At the GGA-PBEsol level, Li₂PbF₆ (No. 162) (remark: doubtful) shows a hole mass (harmonic mean over directions) of 5.760 m_e.
At the GGA-PBEsol level, Pb₂Be₂SSe₃ (No. 156) shows a calculated band gap of 0.2 eV.
According to WC, Cd₄Zn₂Se₅Te (No. 156) (remark: doubtful: it includes the strain energy of another functional's geometry) has a formation energy of -0.5 eV per atom.
According to r²SCAN, NiAs-type MgTe (P63/mmc) (+1.5% biaxial strain in the (11-20) plane) has a lowest optical phonon at the zone centre (negative if imaginary) of 87.76 cm⁻¹, a mean electronic relative permittivity of 7.581 and a long-wavelength refractive index (mean over directions) of 2.753.